{"formula": "pristine Cu(100)", "case": "ordered monolayer of the phosphonic acid C12H11O3P (R-PO(OH)2 → RPO3H* + ½ H2, R = biphenyl-4-yl)", "xc": "BEEF-vdW on rev-vdW-DF2 geometries", "remark": "not checked against measurements; a small difference, which magnifies errors; at one density or more, a proton has passed between the heads, so the equation gives their average form", "grafting energy per additional molecule between grafting densities of 4.51 and 5.26 nm⁻² (negative = favourable) [eV]": 3.3}
{"formula": "the gas-phase dissociative electron attachment e⁻ + CH3CF3 → CF3⁻ + CH3", "case": "parent molecule: 1,1,1-trifluoroethane", "xc": "PBE0-D3(BJ)//ωB97X-D3(BJ)", "remark": "not checked against measurements", "0 K thermochemical limit for the reaction [eV]": 2.72}
{"formula": "amorphous HfO2 with 6.7 OH per nm²", "case": "(cyclopentadienyl)tris(dimethylamido)hafnium adsorbed, 1.19 nm² cell, gas at 10 Pa", "xc": "transition-state theory on optB88-vdW//r²SCAN+rVV10", "remark": "not checked against measurements; includes a rearrangement of the surface; one patch of a glass that a learned potential made", "log10(θ) at adsorption-desorption equilibrium for the intact molecule, 250 °C, reactions ignored": -3.5}
{"formula": "dissociation of gaseous Hf(NH₂)₄ into Hf(NH₂)₃ and NH₂", "xc": "ωB97M-V//ωB97X-D3(BJ)", "remark": "not checked against measurements", "bond dissociation energy at 0 K [eV]": 4.62}
{"formula": "AlMe2Cl adsorbed on 4H-SiC(0001), with one H on each top Si atom", "case": "molecularly adsorbed at 1.02 per nm²", "xc": "rev-vdW-DF2//r²SCAN+rVV10", "remark": "not checked against measurements; counts from the monomer, though the vapour can be largely dimers", "binding energy to the surface (negative if bound) [eV]": -0.37}
{"formula": "the reaction Ru(PhEt)(chd)* → Ru(cyclo[C(CHCH3)CHCHCHCHCH])(chd)* + H* on Ru(0001) precovered with 1.3 PhEt per nm²", "case": "1.59 nm² cell, PhEt: ethylbenzene, chd: 1,3-cyclohexadiene", "xc": "rev-vdW-DF2", "r(C···H) of the scissile bond in the transition structure [angstrom]": 1.46, "TS imaginary mode frequency with a frozen slab (absolute value) [cm^-1]": 847, "q_ads(TS), net Bader charge [e]": -0.40, "ΔZPE‡ (forward) [eV]": -0.15}
{"formula": "3C-SiC (F-43m) with As on 3.12% of the C sites (1.5×10²¹ cm⁻³)", "case": "periodic array of neutral dopants, at the undoped r2SCAN lattice, no spin-orbit coupling", "xc": "TASK on r²SCAN geometries", "remark": "not checked against measurements", "doping-induced energy shift of the bottom level of the split CB edge manifold [eV]": -0.462, "spectral weight of the lowest sublevel of the split CBM [%]": 33, "ΔE_C on doping, 2nd-lowest sublevel of the split edge [eV]": 0.021, "spectral weight (split conduction band edge, 2nd-lowest level) [%]": 66}
{"formula": "wurtzite AlN with Lu on 8.33% of the cation sites", "case": "(0001) film at -3% biaxial strain, one quasi-random Al44Lu4N48 cell, lowest unconstrained path found for polarization reversal in 48 formula units", "xc": "HSE06 on r²SCAN+rVV10 geometries", "calculated bandgap energy (at the transition state) [eV]": 4.88}